First-principles data

## the reaction ZnI2* → ZnI* + I* on Mo(110)
harmonic transition-state theory on rev-vdW-DF2 results
remark: this method missed its lab check on barriers; a bond is so stretched that an adsorbate may be little more than its pieces; the barrier may be far too high, as the path may not begin at the reactant's lowest pose; the path may not begin at the reactant's pose; no saddle, as the path falls straight to the products
log10 of the forward rate coefficient in s⁻¹ at 200 °C: 3.8
log10 of the forward rate coefficient in s⁻¹ at 300 °C: 5.2
log10 of the forward rate coefficient in s⁻¹ at 400 °C: 6.2
log₁₀(k_−1/s⁻¹), reverse step, per site with θ = 1 for each reacting adsorbate, T = 300 °C: 1.7

## the reaction CHCHCHCHC* → CHCHCCHC* + H* on Co(0001)
harmonic transition-state theory on optB88-vdW//rev-vdW-DF2 results
remark: the same calculation in rev-vdW-DF2 missed its lab check on barriers
log10 of the forward rate coefficient in s⁻¹ at 200 °C: 7.5
log10 of the forward rate coefficient in s⁻¹ at 300 °C: 8.5
log10 of the forward rate coefficient in s⁻¹ at 400 °C: 9.2
log₁₀(k_−1/s⁻¹), reverse step, per site with θ = 1 for each reacting adsorbate, T = 300 °C: 8.7

## reaction Cu(dmap)2* → Cu(CH3N(CH3)CH2C(CH3)O)(dmap)* + H* on Al-terminated θ-CuAl2(001) precovered with 3.8 CH3 per nm², 1.83 nm² cell, dmap: 1-dimethylamino-2-propoxide
harmonic transition-state theory on RPBE//rev-vdW-DF2 results
remark: the surface itself rearranges; the layer rearranges into a higher form than its reference, and a lower one may exist; the barrier may be too high, as the path starts above the reactants' lowest state; the search may have missed a lower arrangement of the layer; may be too fast, as any rise to the separated fragments isn't counted
log10 of the forward rate coefficient in s⁻¹ at 200 °C: -1.3
log10 of the forward rate coefficient in s⁻¹ at 300 °C: 1.4
log10 of the forward rate coefficient in s⁻¹ at 400 °C: 3.3

## the reaction SiI3N(C(CH3)(NCH3))(CH3)* → SiI2N(C(CH3)(NCH3))(CH3)* + I* on Si-terminated NiSi2(111)
harmonic transition-state theory on RPBE//rev-vdW-DF2 results
remark: a lower, chelated state may have been missed; the reactant is unbound in this method, so this means little
log10 of the forward rate coefficient in s⁻¹ at 200 °C: 12.2
log10 of the forward rate coefficient in s⁻¹ at 300 °C: 12.2
log10 of the forward rate coefficient in s⁻¹ at 400 °C: 12.2

## elementary step SiCl* → Cl* + Si* on the Si-terminated TaSi2(10-12) slab
harmonic transition-state theory on RPBE//rev-vdW-DF2 results
remark: DFT didn't follow the whole path
log10 of the forward rate coefficient in s⁻¹ at 200 °C: 3.2
log10 of the forward rate coefficient in s⁻¹ at 300 °C: 4.8
log10 of the forward rate coefficient in s⁻¹ at 400 °C: 5.9
log₁₀(k_−1/s⁻¹), reverse step, per site with θ = 1 for each reacting adsorbate, T = 300 °C: 5.3

## CH3C(CH2)C(CH2)CH2* → CH2C(CH2)C(CH2)CH2* + H* on the Al-terminated RuAl(100) surface
harmonic transition-state theory on RPBE//rev-vdW-DF2 results
remark: the barrier may be too low, as DFT didn't follow the whole path
log10 of the forward rate coefficient in s⁻¹ at 200 °C: 3.7
log10 of the forward rate coefficient in s⁻¹ at 300 °C: 5.3
log10 of the forward rate coefficient in s⁻¹ at 400 °C: 6.4
log₁₀(k_−1/s⁻¹), reverse step, per site with θ = 1 for each reacting adsorbate, T = 300 °C: 3.2

## surface reaction Ta(NH3)I5(a) → Ta(NH2)I5(a) + H(a) on the N termination of ε-TaN(10-11)
harmonic transition-state theory on r²SCAN+rVV10//rev-vdW-DF2 results
remark: the same calculation in rev-vdW-DF2 missed its lab check on barriers; further bonds break past the saddle
log10 of the forward rate coefficient in s⁻¹ at 200 °C: 10.6
log10 of the forward rate coefficient in s⁻¹ at 300 °C: 11.0
log10 of the forward rate coefficient in s⁻¹ at 400 °C: 11.3
log₁₀(k_−1/s⁻¹), reverse step, per site with θ = 1 for each reacting adsorbate, T = 300 °C: 0.7

## TiI(ads) + H(ads) → Ti(ads) + HI(ads) on Al-terminated Al3Ti(110)
harmonic transition-state theory on r²SCAN+rVV10//rev-vdW-DF2 results
remark: the same calculation in rev-vdW-DF2 missed its lab check on barriers; a lower minimum lies just before the saddle
log10 of the forward rate constant in site⁻¹ s⁻¹ at 200 °C and unit coverages: -11.8
log10 of the forward rate constant in site⁻¹ s⁻¹ at 300 °C and unit coverages: -7.4
log10 of the forward rate constant in site⁻¹ s⁻¹ at 400 °C and unit coverages: -4.3

## surface reaction CH2C_ads → CH2_ads + C_ads at the Si-terminated (10-12) surface of NbSi2
harmonic transition-state theory on optB88-vdW//rev-vdW-DF2 results
remark: the same calculation in rev-vdW-DF2 missed its lab check on barriers
log10 of the forward rate coefficient in s⁻¹ at 200 °C: 1.2
log10 of the forward rate coefficient in s⁻¹ at 300 °C: 3.3
log10 of the forward rate coefficient in s⁻¹ at 400 °C: 4.7
log₁₀(k_−1/s⁻¹), reverse step, per site with θ = 1 for each reacting adsorbate, T = 300 °C: 5.9

## the reaction SiCl* → Cl* + Si* on Si/Ti-terminated C54-TiSi2(131) (axes a < b < c)
harmonic transition-state theory on rev-vdW-DF2 results
remark: this method missed its lab check on barriers; the saddle is mainly another motion than the bond's breaking
log10 of the forward rate coefficient in s⁻¹ at 200 °C: 12.1
log10 of the forward rate coefficient in s⁻¹ at 300 °C: 12.1
log10 of the forward rate coefficient in s⁻¹ at 400 °C: 12.1
log₁₀(k_−1/s⁻¹), reverse step, per site with θ = 1 for each reacting adsorbate, T = 300 °C: 3.0

## CH3F* → CH3* + F* on the Si-terminated CoSi2(111) surface
harmonic transition-state theory on RPBE//rev-vdW-DF2 results
remark: only an estimate, as no saddle converged
log10 of the forward rate coefficient in s⁻¹ at 200 °C: 7.9
log10 of the forward rate coefficient in s⁻¹ at 300 °C: 8.8
log10 of the forward rate coefficient in s⁻¹ at 400 °C: 9.4
log₁₀(k_−1/s⁻¹), reverse step, per site with θ = 1 for each reacting adsorbate, T = 300 °C: -4.1
log10 of the reactive uptake coefficient per gas-surface collision at T = 300 °C: -6.0

## the reaction MoBr4* + SiI3* → MoBr3* + SiBrI3* on Si-terminated tetragonal MoSi2(112)
harmonic transition-state theory on r²SCAN+rVV10//rev-vdW-DF2 results
remark: the same calculation in rev-vdW-DF2 missed its lab check on barriers; close to its periodic image, so may depend on the cell's size; the path may rise further; only an estimate, as no saddle converged
log10 of the forward rate constant in site⁻¹ s⁻¹ at 200 °C and unit coverages: -6.2
log10 of the forward rate constant in site⁻¹ s⁻¹ at 300 °C and unit coverages: -2.9
log10 of the forward rate constant in site⁻¹ s⁻¹ at 400 °C and unit coverages: -0.6
log₁₀(k_−1/s⁻¹), reverse step, per site with θ = 1 for each reacting adsorbate, T = 300 °C: -5.7

## surface step CH3C(C)OH* + O* → CH3C(C)O* + OH* on the (0001) face of ruthenium
harmonic transition-state theory on r²SCAN+rVV10//rev-vdW-DF2 results
remark: the same calculation in rev-vdW-DF2 missed its lab check on barriers; no saddle was found on the path
log10 of the forward rate constant in site⁻¹ s⁻¹ at 200 °C and unit coverages: 8.0
log10 of the forward rate constant in site⁻¹ s⁻¹ at 300 °C and unit coverages: 9.0
log10 of the forward rate constant in site⁻¹ s⁻¹ at 400 °C and unit coverages: 9.8

## CF3C(O)CC(CF3)O* → CC(CF3)O* + CF3CO* on Rh(111)
harmonic transition-state theory on r²SCAN+rVV10//rev-vdW-DF2 results
remark: the same calculation in rev-vdW-DF2 missed its lab check on barriers; the slab's lower magnetic state isn't used
log10 of the forward rate coefficient in s⁻¹ at 200 °C: 6.8
log10 of the forward rate coefficient in s⁻¹ at 300 °C: 7.8
log10 of the forward rate coefficient in s⁻¹ at 400 °C: 8.5
log₁₀(k_−1/s⁻¹), reverse step, per site with θ = 1 for each reacting adsorbate, T = 300 °C: 3.6

## SiH2OC(CH3)(CHC(CH3)(O))(a) fragmentation to acac(a) + SiH2(a) on (011)-oriented IrSi with a terminating layer of Si (axes chosen so that b < a < c), acac: acetylacetonate
harmonic transition-state theory on RPBE//rev-vdW-DF2 results
remark: the saddle is mainly another motion than the bond's breaking
log10 of the forward rate coefficient in s⁻¹ at 200 °C: 3.7
log10 of the forward rate coefficient in s⁻¹ at 300 °C: 5.6
log10 of the forward rate coefficient in s⁻¹ at 400 °C: 7.0
log₁₀(k_−1/s⁻¹), reverse step, per site with θ = 1 for each reacting adsorbate, T = 300 °C: 12.1

## CH3NC(CH3)NCH2(ads) → CH3CNCH3(ads) + CH2N(ads) on mixed-terminated (Al/Sc) Al3Sc(111)
harmonic transition-state theory on optB88-vdW//rev-vdW-DF2 results
remark: the same calculation in rev-vdW-DF2 missed its lab check on barriers
log10 of the forward rate coefficient in s⁻¹ at 200 °C: 4.9
log10 of the forward rate coefficient in s⁻¹ at 300 °C: 6.2
log10 of the forward rate coefficient in s⁻¹ at 400 °C: 7.0
log₁₀(k_−1/s⁻¹), reverse step, per site with θ = 1 for each reacting adsorbate, T = 300 °C: 3.3
log10 of the reactive uptake coefficient per gas-surface collision at T = 300 °C: 0.0